Crystal, Symmetry, System, Functional, Remark, Work function [eV]
YNbSn (1 0 0) surface, "P4/nmm, #129", 8.3 Å film, PBEsol, -, 3.8
Au2InSn (11-20) surface, "R3m, #160", 4.0 Å film, r²SCAN, -, 4.4
VWRu (1 0 0) surface, "P4/nmm, #129", 4.5 Å film, LDA+SOC, -, 4.3
RhPd4 (10-11) surface, "R-3m, #166", 7.1 Å film, HSE06, -, 4.9
ScSe5, "Cmcm, #63", "freestanding sheet, 2 layers", vdW-DF3-opt2, doubtful, 5.7
Ir4Pt5 (1 0 0) surface, "I4/mmm, #139", 16.5 Å film, HSE03, -, 5.2
YCuP (11-20) surface, "P-6m2, #187", 11.7 Å film, HISS, -, 3.9
SrAuGa2Sn (1 0 0) surface, "Imm2, #44", 8.7 Å film, AM05, -, 3.5
TiPt (1 1 0) surface, "P4/mmm, #123", 9.8 Å film, PBEsol, -, 4.4
Hf5CoZn4 (1 1 0) surface, "P4/mmm, #123", 4.6 Å film, r²SCAN, -, 4.1
Mg2Y3Sc (1 0 1) surface, "P4/mmm, #123", 7.0 Å film, LDA, "doubtful: the cells may differ in a second way, such as a distortion that only some of them made, so their differences needn't come from the stated change", 3.4
TaRu2Fe (1 1 0) surface, "Fm-3m, #225", 4.3 Å film, LDA, -, 4.6